Computed values

r2SCAN run on orthorhombic YZnAl (space group Cmcm, No. 63) finished: formation energy = -0.5 eV per atom
r2SCAN run on W3MoS4I4 (space group R3m) finished: volume = 24 Å³ per atom
r2SCAN run on triclinic K₃RuO₄ (space group P1̄, No. 2) finished: density = 3.44 g/cm³, cohesive energy = 4.00 eV/atom
HSE06 run on cubic Ba₂BiAt (space group Fd3̄m, No. 227) finished: calculated least direct gap = 1.35 eV